First-principles data

formula & symmetry & system & theory & result \\
\hline
orthorhombic BaAg₂SnS₄ & I222, orthorhombic & at a temperature of 300 K & r2SCAN & κ_lat 0.68 W/(m·K); lattice thermal conductivity without isotope scattering 0.68 W/(m·K); lattice thermal conductivity including grain-boundary scattering (100 nm grains) 0.53 W/(m·K); thermal diffusivity due to phonons 0.44 mm²/s; isochoric volumetric heat capacity 1.53 MJ/(m³ K); heat-capacity-weighted anharmonic phonon linewidth as a percentage of frequency 6.8 \\
Ga4TiO8 & C2/m & at 600 K & r2SCAN & phonon thermal conductivity along the a axis 2.6 W/(m·K); κ_L along b 8.1 W/(m·K); lattice thermal conductivity along [001] 3.4 W/(m·K) \\